Calculations on the reaction NH3* → NH2* + H* on Ir(111) precovered with 2.9 PF3 per nm² (1.03 nm² cell) with optB88-vdW//rev-vdW-DF2 (remark: the same calculation in rev-vdW-DF2 missed its lab check on clean surfaces' barriers; any barrier to entering the layer is left out) yield a transition-state energy relative to the gas-phase reactant of 0.04 eV.

Calculations on a surface O atom (bonded to H and 2 Hf, and to Hf of the adsorbate; 0.1 Å above the adsorbate-free surface's top heavy atom) beside intact adsorbed HfCl4 on hydroxylated (001) face of monoclinic-phase HfO₂ bearing 7.6 bridging OH groups per square nanometer (areal coverage of 0.95 per square nanometer) with r²SCAN on r²SCAN+rVV10 geometries (remark: partly dissociated, with a bond stretched by over 18%) yield a Bader effective charge of oxygen in the ground state of -1.35 e and an O Bader charge (core-hole state, incl. hole charge) of -0.86 e.

Calculations on an Ir_Zn center in zincite (zinc monoxide) (total magnetic moment 0 μB for q = +3 and 1 μB for q = +2) with HISS yield a mass-weighted atomic displacement between the relaxed +3 and +2 charge states of 3.17 amu^½ Å and a largest atom displacement on changing charge state, +3/+2 of 0.20 Å.

Calculations on a Ga atom (bonded to 5 O; 2.70 Å from the defect) at interstitial H (charge -1; as a hydroxyl; nearest metals Ga at 2.4 Å, Ga at 2.4 Å, Ga at 2.5 Å, Ga at 2.7 Å and In at 2.9 Å) in amorphous In-Ga-O with In:Ga = 1:2 with r²SCAN (remark: not checked against measurements; a learned potential made the glass; metals trap two of the electrons, and in HSE06 such forms are almost never as stable as charge +1; includes a lasting rearrangement of the glass; without the cell's charged background, about 0.2 eV higher per unit of positive charge; with the core hole its sign may differ) yield an initial-state Ga 1s binding energy relative to the average for gallium in the defect-free film of 0.28 eV and an initial-state Ga 1s core-level binding energy shift relative to the same atom in the defect-free structure of 0.40 eV.

Calculations on one impact of a neutral 5 eV H atom on free monolayer of h-BN (incident along the normal, aimed at a point 0.1 Å from the highest B atom, on a line that passes 0.10 Å from B at the top and 1.38 Å from N at the top, slab at 0 K, at the moment of the greatest force on the projectile) with r²SCAN (remark: not checked against measurements; one trajectory, not a mean) yield a P.E. w.r.t. the resting slab and a non-interacting projectile of 4.79 eV.

Calculations on Ru(CH₃CH(CH₂)CH₃)Cl(CO)₃ adsorbed on a (110)-oriented RuAl substrate with a mixed Al/Ru terminating layer with rev-vdW-DF2 (remark: a ligand is bound by another atom than usual) yield a total net Bader charge summed over the adsorbate atoms of -2.37 e, a ΔΦ_ads at an area of 1.77 nm² per adsorbate of 0.15 eV and a maximum harmonic vibrational wavenumber of the adsorbate of 3011 1/cm.

Calculations on an O atom (bonded to 1 In and 2 Ga; 3.00 Å from the defect) at an O vacancy with one H 2.6 Å away (charge -1; as H on metal; the missing O was bonded to 3 In; the metals nearest to the vacant site are In at 1.6 Å, In at 2.2 Å, In at 2.5 Å, In at 2.8 Å and Ga at 3.0 Å) in amorphous In-Ga oxide (In:Ga = 3:1) with LAK on r²SCAN geometries (remark: such values missed their lab check; a learned potential made the glass; it may ionize in a larger cell; metals trap two of the electrons, and in HSE06 such forms are almost never as stable as charge +1) yield a ¹⁷O quadrupole coupling C_Q (eQV_zz/h) of 3.06 MHz.

Calculations on V_Y-mediated Hf_Y diffusion in cubic yttrium sesquioxide (path: the lowest for long-range travel, charge -2) with r²SCAN (remark: a rival form or path lies close; not checked against measurements) yield an energy barrier to migration with the cell volume changed hydrostatically by -1.5% of 3.593 eV, an energy barrier to migration with the cell volume changed hydrostatically by +1.5% of 3.404 eV, a diffusion barrier with -2% equibiaxial strain applied in the (001) plane (most favourable orientation) of 3.383 eV, a diffusion barrier with +2% equibiaxial strain applied in the (001) plane (most favourable orientation) of 2.995 eV, a migration energy at -1% strain under uniaxial stress along [110], most favorable orientation of 3.509 eV and a migration energy at +1% strain under uniaxial stress along [110], most favorable orientation of 3.409 eV.

Calculations on a single CuInP₂S₆-type layer of CuSbP₂Se₆ (P↑, relaxed from a polar initial configuration) with r²SCAN (remark: the same calculation in r2SCAN+rVV10 missed its lab check) yield an out-of-plane displacement of the mobile cation from the layer midplane, positive upward of 1.335 Å.

Calculations on an I_C center in cubic diamond (carbon) (q = +2, spin S = 1/2) with r²SCAN yield a shortest I–C interatomic distance of 1.91 Å, an I–C stretching force constant for the nearest C atom of 21.9 eV/Å², an iodine–carbon separation for the 2nd to 3rd closest neighbouring carbon atoms of 1.92 Å, an I–C stretching force constant for the 2nd to 3rd nearest C atoms of 19.2 eV/Å², a 4th shortest I–C interatomic distance of 1.94 Å and a k_stretch(I–C) for the 4th nearest C of 21.8 eV/Å².

With HSE06 ΔSCF on r²SCAN geometries, we obtain for Bi on Ge's site next to Si on Ge's site in diamond-cubic Ge (Fd-3m) (at the measured lattice, charge +1, atom: Si with 3 Ge at 2.39 Å and 1 Bi at 2.64 Å, part of the defect) (remark: such values missed their lab check; one k-point can split like atoms by about 0.3 eV; the frozen core may make Si's shifts 10 to 20% too large) a Si 2p core-level shift with respect to Si_Ge in the 0 charge state of 0.36 eV.

Calculations on a Ga atom (bonded to 4 O; 3.51 Å from the defect) at an O vacancy (charge 0; the missing O was bonded to 2 In and 2 Zn; nearest metals Zn at 1.6 Å, Zn at 1.7 Å, In at 2.0 Å, In at 2.3 Å and Ga at 3.3 Å) in amorphous In-Ga-Zn oxide (In:Ga:Zn = 5:1:3) with LAK on r²SCAN geometries (remark: such values missed their lab check; a learned potential made the glass; the structure isn't a minimum in HSE06) yield a ⁷¹Ga NMR quadrupolar coupling parameter C_Q of -8.5 MHz.

Calculations on Ti-doped polar orthorhombic HfO₂ (Pca2₁) with Ti on 6.25% of cation sites (on a (001) polar-phase template at 0% epitaxial strain, in its own energetically favored orientation, one Hf₃₀Ti₂O₆₄ quasirandom configuration) with r²SCAN (remark: not checked against measurements) yield an energy difference from the polar Pca2_1 film, E − E_film(Pca2_1) of 0.0 meV per formula unit.

With r²SCAN+rVV10, we obtain for the band of the rock of CH3 bonded to Si (the higher in wavenumber of 2 such; 2 modes per cell) at the reacting site after the step O-H* + O-SiMe2(NMe2)* → (O)2SiMe2* + HNMe2 (earlier: SiMe2(NMe2)2 binds at O-H and loses NMe2 as HNMe2) on amorphous InGaZnO₄ with 6.9 OH/nm² (simulation cell of 1.2 nm²) (remark: one small patch, and a learned potential made the glass; the product may have lower forms) a band composition (share of the assigned motion) of 79 %.

With G0W0@ωB97X-D3(BJ)//ωB97X-D3(BJ), we obtain for gaseous Ru(PhEt)(cod) (name: (1,5-cyclooctadiene)(ethylbenzene)ruthenium) (remark: not checked against measurements) an ionisation energy of occupied level 7, counted from the highest, degenerate levels grouped of 10.6 eV, an ionisation energy of occupied level 8, counted from the highest, degenerate levels grouped of 11.7 eV, an ionisation energy of occupied level 9, counted from the highest, degenerate levels grouped of 11.7 eV, an ionisation energy of occupied level 10, counted from the highest, degenerate levels grouped of 12.1 eV, an ionisation energy of occupied level 11, counted from the highest, degenerate levels grouped of 12.7 eV and an ionisation energy of occupied level 12, counted from the highest, degenerate levels grouped of 13.0 eV.

With PBEsol ΔSCF on r²SCAN+rVV10 geometries, we obtain for a C atom (in C2H6N; bonded to 3 H and N; one of 2 alike) of the adsorbed product of the step Ta(NMe2)5 → Ta(NMe2)4* + NMe2* on bare anatase TiO2(101) (coverage 0.86 per nm²) (remark: its lab check passed, but had no case like this; the product may have lower forms) a C 1s BE (vs. E_vac of the adsorbate-free surface, one-point calibration to experiment) of 290.61 eV.

With PBEsol on r²SCAN geometries, we obtain for an Ir_Si center in cubic trimolybdenum silicide (Mo₃Si) (Pm3̄n, cubic) (remark: not checked against measurements) a solution energy of Ir relative to bulk Ir and bulk Si of 1.26 eV.

With HSE, we obtain for a Zn_Zr center in m-zirconium(IV) oxide (total magnetic moment 2 μB for q = +2 and 1 μB for q = +1) (remark: the same atoms are lower as another defect; one charge is never the lowest (negative U); the host also self-traps holes; such energies were too low in their lab check) a vertical optical ionization energy, hole to the valence band, initial charge state +2 of 2.03 eV.

Calculations on bulk diffusion of Zn in Cu with RPBE (remark: the same calculation in r2SCAN missed its lab check) yield a migration energy of the Zn–vacancy pair on Cu sites of 0.70 eV.

Calculations on the reaction Y-O + NH3 → Y-NH2 + H-O of one molecule with one Y-O bond in a-Y₂Si₂O₇ (at one representative 2.3 Å Y–O bond, attacked Y coordinated by 7 O, leaving O by 4 Y at 98°, 105° and 125° to that bond) with r²SCAN+rVV10 (remark: a learned potential made the glass; other bonds change too; the attacked bond doesn't fully break) yield a transition-state ΔZPE with respect to the free molecule and the bare glass of 0.03 eV and a zero-point energy correction to the reaction energy (relative to the free gas and the empty glass) of 0.10 eV.

With transition-state theory on RPBE//r²SCAN+rVV10, we obtain for the reaction O-La(C5H5)2* + H2O → O-La(C5H5)(OH)* + CpH (co-reactant's ligand exchange; following O-H* + LaCp3 → O-La(C5H5)2* + CpH; the grafted La is bonded to one O and two OH of the surface) on hydroxylated hexagonal La2O3(0001), with 10.0 OH per nm² (1.20 nm² cell) (remark: r2SCAN+rVV10 missed its lab check on barriers; the barrier may be largely the molecule's release from another site; the reference surface relaxed to a lower form; the surface rearranged as it relaxed) a log₁₀ of the first-order rate constant for reaction from the adsorbed state, in s⁻¹, at 400 °C of 9.4.

With HSE, we obtain for the Sn_In-N_O complex in c-diindium trioxide (lowest-energy structure taken separately for each charge) (remark: the supercell may bias an open shell's anisotropy; not checked against measurements) a CTL (+1/0) referenced to the valence band edge, cell volume changed hydrostatically by -1.5% of 1.367 eV, a CTL (+1/0) referenced to the valence band edge, cell volume changed hydrostatically by +1.5% of 1.387 eV, an Ev-referenced +1/0 charge-state transition energy at -2% biaxial strain in the (001) plane, most favourable orientation of 1.405 eV, an Ev-referenced +1/0 charge-state transition energy at +2% biaxial strain in the (001) plane, most favourable orientation of 1.400 eV, a (+1/0) charge transition level above the VBM at -1% strain under uniaxial stress along [110], most favorable defect orientation of 1.384 eV and a (+1/0) charge transition level above the VBM at +1% strain under uniaxial stress along [110], most favorable defect orientation of 1.381 eV.

With ωB97M-V/C-PCM//B3LYP-D4 with no outer waters and a literature proton hydration energy, we obtain for the formation of [Ca(C₂O₄)(OH)(H₂O)₆]⁻ from [Ca(C₂O₄)(H₂O)₆] and H₂O in aqueous solution with release of H⁺ (ligand, in any protonation state: oxalate) (remark: the same calculation in ωB97M-V/SMD missed its lab check) a −log Ka at 25 °C of 17.2.

Calculations on the aqueous equilibrium [Cr(H2O)6]³⁺ + C2H7NO ⇌ [Cr(C2H8NO)(OH)(H2O)4]³⁺ + H2O (ligand, in any protonation state: ethanolamine) with r²SCAN-D4/SMD//B3LYP-D4 with no outer waters (remark: the same calculation in ωB97M-V/SMD missed its lab check; the method's mean absolute error on like measurements is 10.1 log units) yield a decadic logarithm of the complexation constant at 25 °C of 11.7.

Calculations on a C atom (in CH3O3S, which has no bond to the surface; bonded to 3 H and S) of reacted MeSO3H (split into CH3O3S (with no bond to the surface) and H (on N)) on amorphous Si₂N₂O surface bearing 1.7 NH₂, 3.4 OH and 3.4 NH nm⁻² (areal coverage of 0.85 per square nanometer) with HSE06 ΔSCF on r²SCAN+rVV10 geometries (remark: not checked against measurements; one small patch, and a learned potential made the glass; the surface is metastable, as it has a lower form; other products may be lower) yield a ΔBE(C 1s) vs. C bonded to 3 H and S in CH3SO3H(g) of -2.02 eV.

With r²SCAN+rVV10, we obtain for one Ca atom on free-standing monolayer 1T-TiS2 with two S vacancies, one in each face and as close as they can be (remark: this method missed its lab check; includes a lasting relaxation of the sheet; the empty opening is metastable) an Eb at the lowest-energy site, relative to the free atom (positive = bound) of 4.69 eV, an energy relative to bulk Ca at its deepest site of -2.45 eV and an energy of the lowest-energy site referenced to the adatom on the pristine sheet of 0.32 eV.

With HSE06 on r²SCAN geometries, we obtain for an In atom (bonded to 5 O; 3.95 Å from the defect) at interstitial H (charge -1; as H on metal; nearest metals Zn at 1.7 Å, In at 2.1 Å, In at 3.0 Å, Zn at 3.3 Å and In at 3.9 Å) in amorphous In-Zn oxide (In:Zn = 2:1) (remark: such values missed their lab check, which had only other elements; a learned potential made the glass; usually not the lowest form at this charge) a QCC C_Q for In-115 of 184 MHz.

Calculations on an O atom (bonded to 3 Hf at 1.96 to 2.07 Å; 1.5 Å from the defect's centre; 2.2 Å into the amorphous HfO2 from the SiO2/HfO2 interface nearest the channel's upper face) at an O vacancy (charge +2; 1.6 Å into the amorphous HfO2 from the SiO2/HfO2 interface nearest the channel's upper face) in a stack of HfO2/SiO2 on Si(001) with r²SCAN ΔSCF on HSE06 geometries (remark: atoms' shifts narrowly missed their lab check; one small model of the interface; includes a wider rearrangement of the stack; atoms move off their sites; the defect has rebonded away from its first site; a final state kept from drawing electrons into an empty level; without the defect, a final state kept from drawing electrons into an empty level; not converged with the cell's size) yield a XPS binding-energy shift of O 1s from the same atom's defect-free value of 0.37 eV.

With optB86b-vdW on r²SCAN geometries, we obtain for Mo diffusion via vacancies in cubic rhodium aluminide (RhAl) (Pm3̄m, cubic) (at a Rh lattice site with a paired Rh vacancy, rich limits bounded by the pure elements or by spontaneously forming vacancies, no competing compounds included) (remark: the same calculation in r2SCAN missed its lab check; diffusion in real samples may be far faster) an Ea for diffusion, equilibrium cv, Rh-rich of 5.13 eV and an Ea for diffusion, equilibrium cv, Al-rich of 3.40 eV.

Calculations on Hf₀.₅Zr₀.₅O₂, tetragonal, S.G. P42/nmc, cation sites 3.12% Sr and 6.25% Ta (σ = 0, single SQS configuration, Zr₁₅Hf₁₄Ta₂SrO₆₄) with HSE (remark: not checked against measurements; the tetragonal cell is distorted, and is tetragonal only on average) yield a shortest edge length of the pseudo-cubic unit cell of 5.098 Å, a median of the three pseudocubic lattice parameters of 5.100 Å and a length of the longest pseudocubic cell edge of 5.181 Å.

With HSE06-D3(BJ)//r²SCAN+rVV10, we obtain for the reaction Ga* + 3 F* + HBr(g) → GaF2Br(g) + HF(g) at the added Ga atom (originally bonded to 6 F) on GaF3(01-12) with one added GaF3 unit (2.01 nm² cell) (remark: r2SCAN+rVV10 missed its lab check on which materials etch) a net reaction energy per atom removed of 1.85 eV.

Calculations on a gain peak (mostly the Si-H stretch of SiH bonded to three Si) in the infrared difference spectrum (after less before, reacting groups only, field normal to the surface, 20 cm-1 line width) of the step Si2H6(g) → SiH3* + SiH3* (at two bonded surface atoms (bare Ge and bare Ge)) on otherwise H-passivated (110) surface of Si (simulation cell of 1.3 nm²) with r²SCAN+rVV10 (remark: not checked against measurements; the product may have lower forms) yield an IR intensity gain per cell, expressed as a single line of equal peak height of 14 km/mol.